First-principles data

Compound & Space group & Case & Method & Remark & Electron effective mass [electron masses] \\
\hline
monoclinic K$_5$AuCl$_4$ & C2/m, no. 12 & - & r²SCAN & - & 0.85 \\
trigonal LaH$_2$I & P$\bar{3}$m1, no. 164 & two-dimensional (2D) nanosheet, 1 layer & rVV10 & - & 1.52 \\
monoclinic Ir$_2$As$_2$TeSe & P2$_1$, no. 4 & - & GGA-PBEsol & - & 0.67 \\
orthorhombic SrCa$_3$Sn$_2$O$_8$ & Amm2, no. 38 & - & r²SCAN & - & 0.38 \\
Zn2HgBiI3 & Pm & - & r²SCAN & - & 0.12 \\
perovskite YGaO$_3$ & Pnma, no. 62 & - & HLE16 & - & 0.56 \\
orthorhombic ZnIn$_2$SiN$_4$ & Fmm2, no. 42 & - & r²SCAN & - & 0.18 \\
K2NaIrH6 & Fm-3m & - & LDA & - & 0.46 \\
CdHg2ZnS4 & C2 & - & GGA-PBEsol & - & 0.05 \\
trigonal Sr$_3$ZnTaNbO$_9$ & P3m1, no. 156 & - & r²SCAN & - & 0.85 \\
Mo2Se3Te & C2/m & sheet, 2 layers & HISS+SOC & - & 0.58 \\
BaSnPbTe3 & C2/m & - & r²SCAN & - & 0.21 \\
cubic Pd$_5$O$_8$ & F$\bar{4}$3m, no. 216 & - & r²SCAN & - & 0.95 \\
triclinic NbS$_2$F$_2$ & P$\bar{1}$, no. 2 & - & r2SCAN+D3(BJ)-ATM+SOC & - & 2.26 \\
InGaSe3 & P21/m & sheet, 2 layers & rVV10 & - & 0.27 \\
rhombohedral Ba$_4$SrCa$_3$Te$_8$ & R$\bar{3}$m, no. 166 & - & r²SCAN & doubtful: the result may have an error that comes from the set-up or the analysis & 0.39 \\
rhombohedral Zr$_4$S$_3$OH$_4$Br$_4$ & R3m, no. 160 & - & rMS-RPBEl & - & 1.75 \\
chalcopyrite ZnSiSb$_2$ & - & - & LDA & - & 0.03 \\
monoclinic Sb$_6$STe$_8$ & Cm, no. 8 & - & LDA & - & 0.18 \\
orthorhombic RbAlS$_2$ & Ama2, no. 40 & - & r²SCAN & - & 0.39 \\
Zr4SO3H4Br4 & R3m & - & HSE06+D3 & - & 1.54 \\
trigonal CaBi$_2$O$_6$ & P$\bar{3}$1m, no. 162 & - & GGA-PBEsol & - & 0.34 \\
PdSeO3 & C2/m & - & optB88-vdW & doubtful: differences from other cells or methods may come from unequal k-meshes, smearings or other settings & 1.29 \\
rhombohedral AcTlSe$_2$ & R$\bar{3}$m, no. 166 & - & HSE06 & - & 0.23 \\